DFT results

When La2Rh3InAs4 in P-4m2 is calculated with r²SCAN, the In 5s orbital occupancy per atom is 1.0, the normalized first moment of the occupied In 5s projected density of states about EF is -6.83 eV, the In 5p orbital occupancy per atom is 1.9, the As 4s orbital occupancy per atom is 1.5, the normalized first moment of the occupied As 4s projected density of states about EF is -11.84 eV and the As 4p orbital occupancy per atom is 3.4.
We ran r²SCAN on Y2PdPt2 in P4/mbm and found that its Y 4d orbital occupancy per atom is 1.9, its normalized first moment of the occupied Y 4d projected density of states about EF is -3.01 eV, its Pd 4d orbital occupancy per atom is 9.4, its normalized first moment of the occupied Pd 4d projected density of states about EF is -2.28 eV, its Pt 5d orbital occupancy per atom is 9.0 and its normalized first moment of the occupied Pt 5d projected density of states about EF is -3.44 eV.
When Ba2Pt2In in C2/c is calculated with r²SCAN, the Ba 5p orbital occupancy per atom is 6.0, the normalized first moment of the occupied Ba 5p projected density of states about EF is -13.82 eV, the Pt 5d orbital occupancy per atom is 9.3, the normalized first moment of the occupied Pt 5d projected density of states about EF is -2.93 eV, the In 5s orbital occupancy per atom is 1.5 and the normalized first moment of the occupied In 5s projected density of states about EF is -5.50 eV.
We ran r²SCAN+rVV10 on C11H18F3NO3 in P21/m and found that its N 2p orbital occupancy per atom is 3.7, its occupied N 2p band center relative to the valence band maximum is -6.81 eV, its F 2p orbital occupancy per atom is 5.1 and its occupied F 2p band center relative to the valence band maximum is -5.76 eV.
We ran r²SCAN on Tl2GeF7 in P1 and found that its Ge 4p orbital occupancy per atom is 0.7, its occupied Ge 4p band center relative to the valence band maximum is -4.89 eV, its F 2p orbital occupancy per atom is 5.6 and its occupied F 2p band center relative to the valence band maximum is -2.84 eV.
When Ba2ZnSnS5 in Cmc21 is calculated with r²SCAN+rVV10, the Sn 5p orbital occupancy per atom is 2.0, the S 3p orbital occupancy per atom is 5.1 and the occupied S 3p band center relative to the valence band maximum is -1.78 eV.
We ran r²SCAN on YPdAuSn in F-43m and found that its Y 4d orbital occupancy per atom is 2.2, its normalized first moment of the occupied Y 4d projected density of states about EF is -2.98 eV, its Pd 4d orbital occupancy per atom is 9.4, its normalized first moment of the occupied Pd 4d projected density of states about EF is -2.91 eV, its Au 5d orbital occupancy per atom is 9.6 and its normalized first moment of the occupied Au 5d projected density of states about EF is -5.15 eV.
We ran r²SCAN+rVV10 on Na3Bi2USe6 in C2/m and found that its Bi 6s orbital occupancy per atom is 2.0, its occupied Bi 6s band center relative to the valence band maximum is -11.51 eV, its Bi 6p orbital occupancy per atom is 2.2, its U 6d orbital occupancy per atom is 1.9, its U 5f orbital occupancy per atom is 3.2 and its occupied U 5f band center relative to the valence band maximum is -0.19 eV.
We ran r²SCAN on FeNiSi2 in Cm and found that its Fe 3d orbital occupancy per atom is 7.2, its normalized first moment of the occupied Fe 3d projected density of states about EF is -2.19 eV, its Ni 3d orbital occupancy per atom is 8.9, its normalized first moment of the occupied Ni 3d projected density of states about EF is -3.04 eV, its Si 3p orbital occupancy per atom is 2.9 and its normalized first moment of the occupied Si 3p projected density of states about EF is -5.53 eV.
When Sc2RhIrAl4 in Amm2 is calculated with r²SCAN, the Sc 3d orbital occupancy per atom is 1.7, the normalized first moment of the occupied Sc 3d projected density of states about EF is -2.14 eV, the Rh 4d orbital occupancy per atom is 8.5, the normalized first moment of the occupied Rh 4d projected density of states about EF is -2.93 eV, the Ir 5d orbital occupancy per atom is 8.2 and the normalized first moment of the occupied Ir 5d projected density of states about EF is -3.12 eV.
We ran r²SCAN+U on Cu3Ru4O12 in Im-3 and found that its Cu 3d orbital occupancy per atom is 9.2, its normalized first moment of the occupied Cu 3d projected density of states about EF is -4.48 eV, its Ru 4d orbital occupancy per atom is 5.8, its normalized first moment of the occupied Ru 4d projected density of states about EF is -4.20 eV, its O 2p orbital occupancy per atom is 4.9 and its normalized first moment of the occupied O 2p projected density of states about EF is -4.65 eV.
When Sr3FeSbO7 in I4mm is calculated with r²SCAN+U, the O 2p orbital occupancy per atom is 5.2 and the occupied O 2p band center relative to the valence band maximum is -3.02 eV.